Simulation summary

Crystal & Case & Method & Remark & Result \\
\hline
clean C54 TiSi$_2$(001) surface & surface Ti atom (bonded to H and 8 Si, and to C and Pt of the adsorbate; level with the adsorbate-free surface's top heavy atom) beside reacted Pt(MeCp)Me3 (split into C3H9Pt (on Si and Ti) and C6H7 (on Ti)), θ = 0.64 nm⁻² & r²SCAN ΔSCF on r²SCAN+rVV10 geometries & its lab check passed, but had no case like this; the thin slab distorts; the surface is metastable, as it has a lower form; other products may be lower & binding energy offset of the titanium 2p3/2 photoemission peak from the substrate's own peak 0.59 eV; Ti 2p3/2 XPS shift due to initial-state effects, measured from the substrate's own peak 0.94 eV; final-state (screening) contribution to the Ti 2p3/2 binding energy shift from the substrate line -0.35 eV \\
clean TiN(100) & surface Ti atom (bonded to 5 N, and to C of the adsorbate; level with the adsorbate-free surface's top heavy atom) beside intact adsorbed hexafluoroacetylacetone (enol), θ = 0.86 nm⁻² & RPBE ΔSCF on r²SCAN+rVV10 geometries & its lab check passed, but had no case like this; at best metastable, as a reacted form is lower & binding energy offset of the titanium 2p3/2 photoemission peak from the substrate's own peak 0.15 eV \\